DFT results

* La3PdZn intermetallic (space group C2/m, No. 12), (1 0 0) slab, 8.2 Å film: HSE06 theoretical Eg 0.0 eV
* Ba2Pd6GaAl (space group R-3): HSE06 (remark: doubtful: it includes the strain energy of another functional's geometry) heat of formation -0.8 eV/atom
* CrCo5 (space group C2/m): r2SCAN theoretical Eg 0.0 eV
* Bi2In2Te5S (space group Pm): SCAN+rVV10 mixing energy relative to BiInS3 and BiInTe3 in the R3m structure 9.201 meV/atom
* hafnium iron nickel silicide HfFeNiSi2 (space group I-4m2, No. 119), (1 0 0) slab, 5.5 Å film: r2SCAN (remark: doubtful) γ_surf 2.4 J/m2
* Sc2RuSn intermetallic (space group P4/mmm, No. 123): HSE06 (remark: doubtful) density of states N(E) averaged over approximately EF ± 0.2 eV 0.253 states/eV per atom
* AgCu4 (space group P4/nmm), (110) surface, 7.6 Å film: HSE06 work function 4.4 eV
* Ni2AuIn2 (space group P4/mbm), Zn substituting for In, 1 in 12: r2SCAN density of states N(E) averaged over approximately EF ± 0.4 eV 0.510 states/eV per atom
* Sr3Ag2 intermetallic (space group R-3, No. 148), Ba_Sr center (14-fold site), 5.56% Ba: r2SCAN a 9.994 Å, c lattice constant 18.70 Å, mean dopant–neighbour distance over the 14 closest atoms 3.747 Å, lattice volume change on a per-atom basis 0.395 %
* ZrCuGa intermetallic (space group F-43m, No. 216): PET-OMAD-S (machine-learned potential) aggregate compressional wave velocity VP 5.132 km s⁻¹, transverse wave speed cT in a polycrystalline solid 2.792 km s⁻¹, Debye characteristic temperature from elastic data 358.9 K
* BaZnAl3 intermetallic (space group I-4m2, No. 119): MACE-MPA-0 (machine-learned potential) volume per atom 23 Å³/atom
* Y3AgIn5 (space group P31m), neutral H interstitial, 27-atom cell: HSE06 density of states N(E) averaged over approximately EF ± 0.4 eV 0.364 states/eV per atom
* NiCo3 (space group Pm-3m): SCAN density of states N(E) averaged over approximately EF ± 0.4 eV 0.780 states/eV per atom, spin polarization near the Fermi level -67.21 %, maximum site-projected spin moment 1.937 Bohr magnetons
* rubidium potassium platinum oxide RbKPt2O4 (space group Amm2, No. 38), (0 1 0) slab, 4.7 Å film: TM theoretical Eg 0.0 eV
* calcium zirconium tin phosphide Ca2ZrSnP4 (space group P2/m, No. 10): MACE-MPA-0 (machine-learned potential) heat of formation -0.8 eV/atom
* LiMoOsAl (space group F-43m), neutral Al-on-Li antisite, 32-atom cell: r2SCAN density of states N(E) averaged over approximately EF ± 0.4 eV 0.290 states/eV per atom
* Sc5NCl8 (space group C2/m), neutral Sc vacancy (12-fold site), 28-atom cell: r2SCAN largest atomic shift in the host crystal 0.251 Å
* aluminum silicide Al12Si (space group Im-3, No. 204), (0 0 1) slab, 7.6 Å film: r2SCAN+D3(BJ) γ_surf 1.1 J/m2
* YBiO3 (space group R-3), (10-11) surface, 9.8 Å film: HSE06 γ_surf 0.7 J/m2
* ZnSbTe2Cl (space group C2/m, No. 12): HSE06 density ρ 5.370 g cm⁻³, average distance from each atom to its closest neighbor 2.743 Å, a 14.06 Å, b lattice parameter 4.055 Å, c lattice constant 10.38 Å, lattice angle β of the conventional cell 93.31 °
* GaAl3As3Sb (space group Pmm2), neutral As-on-Ga antisite, 32-atom cell, from the pure elements: LDA (remark: doubtful: it includes the strain energy of another functional's geometry) formation enthalpy 1.8 eV
* YFe4Sn6 intermetallic, (001)-cut slab, about 9 Å thick (on the ordered crystal's own axes), with Pb for the outermost Sn: AM05 theoretical Eg 0.0 eV
* Co4Pt4Ni intermetallic (space group I4/mmm, No. 139), (1 0 0) slab, 7.9 Å film: HSE06 (remark: doubtful: the cells may be in different spin or electronic states, so their differences needn't come from the stated change) net magnetic moment μ 1.3 μB per atom
* rubidium cadmium indium bromide RbCdInBr6 (space group P312, No. 149): LDA (remark: doubtful: it relaxed to a cell whose proportions differ from the given one's by over 8%) directionally averaged hole effective mass (harmonic mean) 3.517 m_0, polycrystalline shear modulus in the Voigt-Reuss-Hill approximation 5.78 GPa, Young's modulus E in the Hill approximation 16.24 GPa, single-crystal elastic constant C11 47.84 GPa, single-crystal elastic constant C12 31.05 GPa, single-crystal elastic constant C13 19.27 GPa
* AuCu3Sn2Bi2 intermetallic (space group P3m1, No. 156), Au_Cu^{0} center (next to 1 Au, 1 Cu and 6 Sn), 32-atom cell, from the pure elements: PET-OMat-S (machine-learned potential) formation enthalpy -0.4 eV
* zirconium triselenide (space group P21/m, No. 11), Mo_Zr center, 1 in 12: SCAN+rVV10 (remark: doubtful) ΔE_sub 3.8 eV
* Cu3Au-type TiPt3: PBEsol+DMFT max. long-lived d moment (PM state) 0.103 Bohr magnetons, maximum instantaneous local moment of a d shell 1.554 Bohr magnetons
* silver antimony disulfide (space group P4mm, No. 99), (1 0 0) slab, 11.0 Å film: HSE06 ionization potential (IP) 5.3 eV
* Zn2SSe (space group Cm): LDA theoretical maximum bandgap in the neighbourhood of the Fermi energy 1.217 eV, theoretical HOMO-LUMO gap 1.217 eV
* MnHgTe2 (space group R-3m): LDA density of states N(E) averaged over approximately EF ± 0.4 eV 0.453 states/eV per atom, spin polarization near the Fermi level 16.66 %, maximum site-projected spin moment 3.619 Bohr magnetons
* titanium tungsten niobium oxide TiW2NbO8 (space group Cmm2, No. 35), (0 1 0) slab, 3.4 Å film: PBEsol γ_surf 1.3 J/m2
* TaWCN (space group P-6m2, No. 187), (11-20) slab, 7.3 Å film: HSE06 density of states N(E) averaged over approximately EF ± 0.2 eV 0.408 states/eV per atom